We ran PET-MAD-S 1.6 (machine-learned potential) on Al$_4$GaInN$_6$ in Cm, No. 8 ((010) biaxial strain, ε = -3%) and found that its energy relative to the unstrained cell is 24.25 meV/atom and its mean in-plane stress, positive in tension is -11.38 GPa.

We ran DFT (PBEsol) on AgO in P4$_2$/mmc, No. 131 ((001) biaxial strain, ε = +0.8%) (remark: without LO-TO splitting) and found that its highest zone-center phonon frequency is 473 cm⁻¹.

When GeSn in P3m1, No. 156 (-2.4% [0001] uniaxial strain) is calculated with DFT (PBEsol), the volume is 28.2 Å³ per atom.

We ran DFT-LDA on Co$_4$RuSi$_{10}$ in R$\bar{3}$m, No. 166 and found that its theoretical band gap is 0.00 eV.

When hexagonal GaP is calculated with DFT-LDA, the bulk modulus is 90 GPa. Experiment gives GaP (cubic, F-43m) a bulk modulus of 89 GPa.

We ran r²SCAN+rVV10 on IrCoSi4 in P4/mmm (remark: doubtful: it includes the strain energy of another functional's geometry) and found that its formation energy is -0.48 eV per atom.

We ran SevenNet-0 (machine-learned potential) on CdS$_3$SeZn$_3$ in R3m, No. 160 and found that its volume is 22.5 Å³ per atom.

We ran DFT (PBEsol) on A15 GaV$_3$ (ferromagnetic (111) planes stacked antiferromagnetically) and found that its net magnetic moment is 0.00 μB per atom.

We ran DFT (PBE) on MoNbSi$_6$Ta in P222$_1$, No. 17 (ordered P2221 structure with 100% unlike-atom pairs) and found that its volume is 14.3 Å³ per atom.

We ran rev-vdW-DF2 on AlB$_2$In$_3$N$_6$ in Amm2, No. 38 and found that its density is 4.332 g/cm³, its mean distance to the nearest neighbour is 1.773 Å, its lattice constant a is 6.069 Å, its lattice constant b is 2.927 Å, its lattice constant c is 20.59 Å and its mean distance from the In site to its 3 nearest neighbours is 2.030 Å.

When RuPd2NiSi4 in Pm (-2.4% uniaxial strain along [100]) is calculated with DFT (PBE), the density of states within about 0.2 eV of the Fermi level is 0.313 states/eV per atom, the energy relative to the unstrained cell is 4.298 meV/atom and the uniaxial stress, positive in tension is -4.540 GPa.

When C$_3$CrNbTa in P3m1, No. 156 is calculated with DFT-LDA, the formation energy is -0.35 eV per atom.